Computed values

According to r²SCAN+rVV10, a shorted capacitor of polar (Pca21) Hf0.5Zr0.5O2 (001) between Mo(110) electrodes (8 cation planes thick, ordered alloy, bcc Mo strained to fit the film, single domain, polarization counted from cubic fluorite, with Si in place of all the outermost cations at its top interface, polarized away from the top interface, at the interface that the polarization points toward) (remark: not checked against measurements; the film reconstructed here) has a Zr(film)–Mo(electrode) contacts per unit interface area of 13.9 per nm², a minimum distance between Zr in the film and Mo in the electrode of 2.79 angstrom and an average length of interfacial contacts between Zr atoms of the film and Mo atoms of the electrode of 3.18 angstrom.